Relaxed structures from a DFT study of Mo on Al's site near the interface of amorphous Al2O3 on amorphous InGa3Zn2O8

They can include metastable forms and reference structures, such as a clean host or a free molecule. Learned potentials proposed many of the starting structures, and made any amorphous part.

A periodic cell (Al103Ga60In20MoO316Zn40, charge +3), relaxed in HSE06:
540
Lattice="11 11 0 -11 11 0 0 0 25.3497" pbc="T T T"
O -3.136 9.359 0.209
O 7.843 9.367 0.225
Ga -2.625 14.96 0.212
Ga -2.684 3.929 0.267
O 0.267 9.896 0.271
O 0.287 20.928 0.297
In 2.534 3.893 0.411
In 2.511 14.911 0.41
O -5.417 7.205 0.647
Zn 7.387 11.272 0.571
O 5.591 7.196 0.667
Zn -3.462 11.3 0.688
Zn -7.388 11.684 0.697
Zn 3.565 11.7 0.665
Ga -1.419 9.081 0.917
Ga -5.461 16.236 0.922
Ga 5.529 16.255 0.93
Ga -1.424 20.11 0.937
Ga 3.446 7.338 0.961
Ga 3.456 18.353 0.963
O -2.049 5.499 1.092
O 3.684 5.469 1.112
O -2.042 16.511 1.129
O 3.68 16.478 1.11
In -0.012 6.199 1.233
O 1.519 7.724 1.162
O -5.197 14.185 1.185
O 5.81 14.2 1.188
In -0.014 17.206 1.232
O 1.527 18.729 1.17
O -2.01 2.873 1.621
O -2.023 13.877 1.583
Zn -0.065 2.897 1.695
O 3.283 10.136 1.735
O 0.34 11.995 1.726
O -8.007 13.31 1.687
O 2.973 13.319 1.671
Zn -0.073 13.884 1.659
O 0.369 1.02 1.768
O -7.709 10.123 1.758
Zn -9.549 9.681 1.906
Zn 1.443 9.696 1.874
O -2.013 10.538 2.127
O 9.006 10.533 2.155
O -4.716 11.354 2.184
O 6.287 11.358 2.174
O 0.754 4.502 2.346
O -1.113 7.791 2.324
O 0.749 15.489 2.34
O -1.104 18.811 2.337
Ga -4.937 13.101 2.603
Ga 6.063 13.098 2.598
Zn -2.692 6.416 2.727
O -7.041 7.821 2.74
O 3.947 7.834 2.724
O -4.996 16.522 2.749
O -4.99 5.531 2.752
Zn -2.675 17.445 2.751
O -3.739 8.011 3.056
O 7.253 8.021 3.058
Ga -0.702 11.379 3.123
Ga 10.31 11.377 3.14
Zn -2.334 14.72 3.244
Zn -2.316 3.671 3.302
Ga -5.365 7.3 3.317
Ga 5.628 7.297 3.275
Ga 3.871 9.907 3.437
In 7.315 10.023 3.439
Ga -7.124 9.892 3.46
In -3.696 10.013 3.451
Ga -8.156 13.016 3.466
Ga 2.839 13.032 3.453
O 0.382 9.838 3.584
O 0.407 20.849 3.624
O 4.673 13.551 3.842
O 0.976 6.748 3.899
O 7.285 13.428 3.95
O -3.695 13.459 3.917
O -6.327 13.553 3.851
Zn -6.203 15.582 3.872
Zn 4.795 15.584 3.871
O 0.975 17.744 3.881
Ga -0.274 8.082 3.959
Ga -0.266 19.088 3.969
Ga 1.288 4.844 4.073
O 2.881 11.373 4.137
Ga 1.28 15.842 4.071
O -8.099 11.363 4.165
O -0.969 1.832 4.293
O -2.283 5.264 4.28
Zn 2.839 7.15 4.259
O -0.96 12.827 4.276
O -2.286 16.271 4.287
Zn 2.829 18.141 4.259
O -5.551 9.754 4.385
O 5.443 9.79 4.372
O 1.774 2.963 4.582
O 1.775 13.974 4.575
O 3.135 16.221 4.649
O 3.132 5.219 4.65
O -2.361 10.675 4.932
O -8.004 8.905 5.012
O 2.979 8.927 4.998
O 8.632 10.67 4.961
O -5.798 7.212 5.146
O 5.164 7.232 5.106
Zn -9.357 10.32 5.146
Zn 1.612 10.333 5.096
Ga -2.657 12.534 5.179
Ga 8.345 12.517 5.211
Ga -5.486 13.476 5.542
Ga 5.528 13.468 5.532
O -5.056 15.276 5.593
O 5.945 15.274 5.583
O -0.913 8.031 5.658
O -0.9 19.039 5.663
Zn -0.252 2.926 5.848
O 0.565 4.718 5.823
Zn -0.262 13.936 5.83
O 0.567 15.733 5.828
Ga -6.349 8.835 5.945
Ga 4.64 8.862 5.92
O -4.322 12.174 6.079
In -3.161 5.012 6.174
O 6.703 12.207 6.168
In -3.147 16.004 6.191
Zn 4.862 5.862 6.367
Zn 4.846 16.839 6.391
O -2.205 2.896 6.476
In 2.483 3.868 6.489
O -2.215 13.884 6.466
In 2.477 14.861 6.496
Zn -0.208 6.338 6.599
Zn -0.187 17.362 6.639
In -1.846 9.591 6.682
In 9.168 9.577 6.699
O 0.626 10.293 6.708
O -6.915 13.445 6.732
O 4.099 13.447 6.72
O -10.263 10.291 6.8
O -6.407 10.42 6.984
O 4.595 10.441 6.97
O -3.859 9.173 7.25
O 7.171 9.189 7.279
Ga -4.633 10.828 7.312
Ga 6.356 10.817 7.364
O 0.985 13.49 7.428
O 0.989 2.518 7.485
O -1.787 5.736 7.461
O -1.784 16.758 7.471
O 1.31 7.057 7.605
O -4.656 17.016 7.631
O 1.343 18.092 7.625
O 3.68 5.079 7.704
O -4.65 5.975 7.652
O 4.272 8.052 7.722
Zn 1.539 11.636 7.724
O 3.669 16.071 7.718
O -6.734 8.036 7.757
Ga 0.881 8.776 7.812
Zn -9.449 11.671 7.811
Ga 0.95 19.801 7.936
O -2.123 11.282 8.027
O 8.94 11.317 8.044
Ga -6.514 12.924 8.437
Ga 4.482 12.902 8.424
In -2.914 13.24 8.438
In 8.056 13.228 8.405
O -0.863 8.95 8.537
O -0.84 19.949 8.53
Zn 2.985 6.731 8.617
Ga -7.061 9.756 8.65
Ga 3.908 9.773 8.63
O 6.164 12.142 8.715
O -4.836 12.161 8.653
Zn 2.962 17.684 8.7
In -4.795 7.803 8.752
In 6.223 7.812 8.756
O 3.179 11.721 8.849
O 2.105 9.478 8.932
O -7.785 11.706 8.871
Ga -5.542 15.828 8.91
Ga 5.466 15.801 8.938
O -3.875 14.983 9.046
O -3.844 3.965 9.123
O -8.837 9.434 9.147
Ga 0.384 2.724 9.249
Zn -2.222 5.175 9.218
Ga 0.379 13.744 9.191
Zn -2.194 16.149 9.238
O -1.332 14.239 9.514
O -1.341 3.207 9.579
O 5.493 9.656 9.637
O 4.504 14.266 9.649
O 0.335 0.856 9.739
O -5.496 9.659 9.698
Ga -1.359 10.907 9.721
Ga 9.674 10.91 9.721
O 0.283 11.864 9.655
O -6.526 14.29 9.661
O 1.624 14.931 9.846
O 1.563 3.969 9.942
O -6.122 6.27 9.932
O 4.845 6.298 9.906
O -3.174 7.243 9.927
Ga -1.476 7.924 9.937
O -3.164 18.231 9.942
Ga -1.459 18.885 9.905
Zn 1.951 11.032 10.316
O -0.789 17.253 10.31
O -0.849 6.271 10.358
Zn -8.812 11.065 10.451
Zn -4.593 11.281 10.464
O -2.71 12.008 10.508
Zn 6.312 11.202 10.556
O 8.268 11.93 10.59
Ga 3.082 3.34 10.846
O 2.32 6.967 10.78
Ga 3.086 14.281 10.815
O 2.337 17.88 10.792
O -1.244 9.467 11.025
O -1.212 20.466 10.975
In 0.856 5.561 11.163
In 0.805 16.373 11.209
O 2.972 9.813 11.363
O 2.432 12.7 11.527
O -8.631 12.767 11.509
In -2.048 2.649 11.559
O -7.89 9.837 11.627
Zn -3.326 6.341 11.683
Ga 4.263 6.467 11.675
In -1.843 13.598 11.651
Zn -3.302 17.301 11.729
Ga 4.218 17.37 11.69
O 3.47 4.699 12.047
O -5.544 11.984 12.011
O 5.296 11.997 12.035
O 3.482 15.619 12.031
Ga 2.202 19.324 12.021
O -0.152 3.836 12.073
O -2.926 4.472 12.113
Ga 2.183 8.377 12.058
O -0.028 14.519 12.05
O -2.822 15.468 12.113
O 5.946 6.965 12.349
O -5.078 6.885 12.369
Zn 3.65 11.16 12.542
Zn -6.408 10.344 12.637
Ga 1.215 1.262 12.825
O -0.73 12.029 12.82
Ga 1.051 12.469 12.803
Ga -1.197 20 12.765
Ga -1.226 9.077 12.865
O -2.609 18.841 12.934
O 0.546 19.196 12.924
O -0.64 1.725 13.037
O -2.636 7.855 12.969
O 0.537 8.205 13.009
O 3.467 7.517 13.082
O 3.459 18.47 13.105
O 0.751 16.557 13.305
O 0.619 5.529 13.403
Ga 6.074 12.813 13.427
Ga -4.808 12.903 13.371
Ga 6.637 8.258 13.507
O 1.943 10.985 13.535
Ga -4.387 8.106 13.573
O -9.554 10.724 13.602
O -2.97 13.112 13.591
O 7.92 13.12 13.582
Zn 4.193 4.239 13.73
O 5.842 14.63 13.667
O -4.994 14.692 13.674
Al -3.427 4.117 13.754
O -4.834 9.928 13.768
O 6.516 10.055 13.801
Al 0.133 15.002 13.814
Al -3.152 15.109 13.81
Zn 3.966 15.138 13.79
Mo 0.03 3.765 13.859
O 1.548 2.709 13.955
O 1.35 13.736 14.042
O 9.646 10.111 14.245
Al 0.685 17.985 14.248
Al 0.655 7.024 14.367
O -1.358 9.992 14.45
Ga 9.301 11.985 14.52
O -1.625 4.05 14.552
Ga -1.586 11.941 14.564
O -1.475 15.02 14.572
O -3.6 5.595 14.776
O -3.511 16.62 14.776
Al -7.341 7.479 14.927
Al 3.759 7.551 14.895
O 4.214 5.725 15.043
O -5.28 7.573 15.15
O 5.781 7.628 15.114
O -5.53 12.376 15.07
O 4.123 16.682 15.072
O -7.702 9.297 15.154
O 3.416 9.333 15.166
Al -9.113 10.412 15.232
Al 2.028 10.458 15.192
O 5.478 12.347 15.153
O -0.747 18.301 15.179
O 2.087 6.831 15.296
Al -4.645 10.837 15.324
Al 6.438 10.831 15.346
O 2.005 17.799 15.347
O -0.752 7.236 15.362
O 3.315 3.448 15.531
O 3.251 14.412 15.542
O -0.45 2.167 15.599
O 0.898 4.325 15.623
Al -5.1 16.815 15.642
Al -5.209 5.765 15.675
Al -2.258 17.503 15.746
Al -1.107 20.027 15.691
Al 2.607 5.181 15.833
Al -2.352 6.506 15.777
O -3.03 11.357 15.848
Al 1.454 13.487 15.826
Al 1.648 2.565 15.853
O 8.067 11.382 15.908
O -0.481 12.889 15.86
O 0.782 15.261 15.872
Al 2.461 16.105 15.894
Al -1.076 8.983 15.972
O 0.671 9.614 16.023
O -8.745 11.946 16.027
O -2.79 8.234 16.095
O 2.293 11.949 16.068
O -2.695 19.273 16.102
O 0.504 20.684 16.137
Al -6.172 13.703 16.179
Al 4.743 13.676 16.203
Al -1.148 14.571 16.367
Al -1.329 3.502 16.498
O -5.317 9.783 16.532
O -5.157 15.142 16.494
O 5.793 15.103 16.502
O 5.764 9.794 16.562
Al -4.446 8.211 16.779
Al 6.647 8.24 16.78
Al -6.98 9.34 16.808
Al 4.101 9.361 16.838
O -2.033 5.13 16.886
O -2.865 13.853 16.93
O -1.966 16.181 16.912
O -6.963 7.613 17.016
O 4.056 7.627 17.008
O 8.061 13.819 16.988
O -4.267 6.34 17.18
O -4.225 17.401 17.162
Al -3.71 4.398 17.404
Al -3.01 12.185 17.445
Al -3.614 15.4 17.363
Al 7.972 12.149 17.537
O 2.591 5.299 17.58
O -8.187 10.185 17.628
O -6.654 12.915 17.645
O 2.599 16.265 17.628
O 1.589 2.635 17.738
O 2.88 10.192 17.653
O 4.351 12.921 17.7
Al 1.148 9.611 17.766
O 1.578 13.56 17.779
Al -8.284 11.995 17.942
Al 2.71 12.022 17.939
Al 1.061 20.607 17.88
Al 2.887 6.973 18.146
O -0.778 9.101 18.073
O -0.664 3.446 18.19
O 1.427 7.943 18.238
O -0.63 14.478 18.202
Al 2.868 17.937 18.162
O 1.441 18.933 18.247
O -4.418 11.586 18.324
Al 1.306 4.359 18.434
O 6.574 11.569 18.382
O -1.583 11.817 18.424
Al 1.238 15.319 18.396
O -0.682 20.137 18.415
O -4.134 8.493 18.497
O 6.929 8.523 18.514
O 9.452 11.838 18.453
Al -0.035 12.809 18.536
Al -0.014 1.83 18.617
O 0.164 5.697 18.561
O 0.915 11.201 18.576
O -10.033 11.286 18.613
O 0.193 16.727 18.655
Al -1.487 5.05 18.987
Al -3.701 6.809 18.969
Al -0.197 7.415 18.963
Al -1.46 16.053 18.99
Al -3.673 17.819 18.96
Al -0.196 18.444 19.04
O -3.414 4.751 19.102
O -1.95 6.841 19.06
O -3.421 15.767 19.08
O -1.938 17.839 19.107
Al -5.795 12.514 19.202
Al -1.452 10.276 19.313
Al 5.186 12.516 19.25
Al 9.538 10.323 19.447
O 4.7 9.331 19.543
Al -4.578 9.999 19.482
Al 6.42 9.969 19.545
O -6.294 9.351 19.558
O -7.548 11.921 19.667
O 3.388 11.928 19.688
O 3.515 6.77 19.753
O 3.53 17.764 19.768
O 1.984 4.268 20.11
O -4.988 6.39 20.106
O 6.013 6.415 20.084
O -4.972 13.881 20.124
O 1.961 15.232 20.094
O -2.933 10.125 20.192
O 0.528 12.902 20.244
O 6.053 13.841 20.182
O 0.572 1.967 20.281
O 8.04 10.235 20.273
Al -9.931 11.203 20.529
Al 1.069 11.153 20.462
Al -4.787 15.674 20.521
Al -6.061 7.82 20.562
Al 4.951 7.828 20.555
O 2.155 9.721 20.59
O -8.882 9.753 20.59
O -5.231 11.433 20.619
O 5.672 11.405 20.639
Al 6.181 15.637 20.569
O -1.119 4.705 20.687
O 0.246 7.447 20.683
O -0.476 10.309 20.748
Al -7.184 10.432 20.676
Al 3.837 10.456 20.666
O -1.147 15.692 20.711
O 0.24 18.492 20.749
Al 3.012 16.483 20.845
Al 3.044 5.517 20.87
O -0.506 21.475 20.872
Al 1.429 3.048 21.301
O 6.352 8.722 21.336
Al 1.373 14.015 21.256
O 4.457 4.591 21.396
O -4.668 8.692 21.373
O 4.432 15.562 21.396
Al 1.793 8.154 21.53
Al -4.348 12.783 21.468
Al 0.136 5.808 21.582
Al 6.665 12.687 21.565
Al 0.128 16.814 21.583
Al 1.769 19.168 21.56
O 3.686 8.193 21.842
O -7.335 8.258 21.838
Al -3.29 9.589 21.847
Al 7.684 9.657 21.915
O 1.896 17.27 21.947
O -3.744 4.885 22.036
O 1.888 6.269 21.955
O -2.674 13.336 21.955
O 8.341 13.382 21.963
O -3.744 15.866 22.02
Al -2.074 4.228 22.119
Al -2.078 15.174 22.141
O 1.061 11.406 22.257
O -9.883 11.472 22.309
O 2.744 13.431 22.265
O -8.202 13.467 22.282
O 0.524 4.012 22.417
O 0.516 15.001 22.402
O -7.012 10.934 22.472
O 3.939 10.904 22.495
Al -0.303 10.174 22.571
O -1.827 9.03 22.682
Al -6.751 14.391 22.675
Al 4.194 14.354 22.666
Al -0.303 21.264 22.655
O -1.158 5.961 22.823
O -3.806 11.104 22.807
O 7.072 11.146 22.78
O -5.287 13.423 22.842
O -1.121 17.05 22.815
O -1.839 20.124 22.756
O 5.685 13.438 22.863
O 0.884 8.825 23.024
Al 2.525 11.809 23.038
Al -8.405 11.844 23.076
O 0.884 19.888 23.056
O -5.937 6.43 23.335
Al -4.379 5.789 23.425
O 5.093 6.408 23.369
Al -6.732 7.943 23.444
Al -4.34 16.777 23.424
Al -1.683 7.461 23.543
Al 4.278 7.911 23.453
Al -5.537 10.832 23.486
Al 5.418 10.82 23.494
Al -2.476 12.365 23.452
Al -1.664 18.514 23.545
Al 8.755 12.749 23.577
O -1.666 3.604 23.933
O -0.988 11.462 23.859
O 10.068 11.587 23.929
O -1.691 14.75 23.923
O -3.367 7.135 23.984
O 5.486 9.133 24.049
O -5.509 9.151 24.045
O -3.351 18.144 23.983
Al 0.102 3.989 24.087
Al 0.073 14.98 24.067
O -6.864 14.491 24.429
O 4.095 14.473 24.427
O 2.96 8.037 24.611
O -8.037 8.063 24.618
O -8.824 11.576 24.723
O 2.13 11.552 24.694
O -4.309 4.624 24.815
Al 1.123 8.4 24.769
Al -5.223 13.571 24.77
Al 5.747 13.586 24.761
O -4.292 15.611 24.818
Al 1.126 19.432 24.79
O -5.828 11.848 24.893
O 5.196 11.834 24.928
O -3.423 12.892 24.854
O 7.567 12.964 24.877
O 0.974 5.181 25.009
O -0.665 7.707 24.973
Al -4.355 8.214 25.021
Al 6.646 8.198 25.026
O 0.959 16.157 25.013
O -0.667 18.749 25
O 0.607 2.635 25.102
O 0.543 13.599 25.062
Al 0.422 11.756 25.216
Al 0.479 0.782 25.268
